crystal, space group, system, theory, remark, result
MoAg, "P4/mmm, tetragonal", -, PBEsol, -, mean density of states in a window of roughly ±0.2 eV centred on EF 0.685 states/eV per atom; average band velocity magnitude at EF 5.895 10⁵ m/s; elastic tensor component C11 413.7 GPa; elastic tensor component C12 97.11 GPa; elastic tensor component C13 135.9 GPa; elastic tensor component C33 261.1 GPa
SbO₂, "I4₁/amd, tetragonal", -, r2SCAN, -, mean density of states in a window of roughly ±0.2 eV centred on EF 0.221 states/eV per atom
AlVTe₄, "P6̄m2, hexagonal", lattice parameters set to GaVTe₄ values, PBE+D3(BJ), -, mean density of states in a window of roughly ±0.2 eV centred on EF 0.671 states/eV per atom; electron spin polarization in an energy window around EF -31.64 %; largest single-site spin moment (m_max) 0.929 μB
γ-TiCu, -, 4 GPa, LDA, -, mean density of states in a window of roughly ±0.2 eV centred on EF 0.585 states/eV per atom; average band velocity magnitude at EF 3.952 10⁵ m/s
L10 NiZn, -, "+1% [110] uniaxial strain, lateral dimensions fixed", WC, -, mean density of states in a window of roughly ±0.2 eV centred on EF 0.301 states/eV per atom; strain energy Es 0.804 meV per atom; stress along the uniaxial loading direction (positive for tension) 2.478 GPa
BiNiO₃, "R3c, rhombohedral", -, r2SCAN, -, mean density of states in a window of roughly ±0.2 eV centred on EF 0.406 states/eV per atom
CdI2-type PtSe₂, -, lattice parameters set to PtS₂ values, r²SCAN+D3(BJ), -, mean density of states in a window of roughly ±0.2 eV centred on EF 0.204 states/eV per atom; average band velocity magnitude at EF 4.168 10⁵ m/s
MnCoNi₂, "Pmmm, orthorhombic", -0.8% (001) biaxial strain, PBEsol, not the ground state, mean density of states in a window of roughly ±0.2 eV centred on EF 1.288 states/eV per atom; average band velocity magnitude at EF 2.011 10⁵ m/s; electron spin polarization in an energy window around EF 8.14 %; largest single-site spin moment (m_max) 2.451 μB; strain energy Es 2.120 meV per atom; mean biaxial stress (tension positive) -3.482 GPa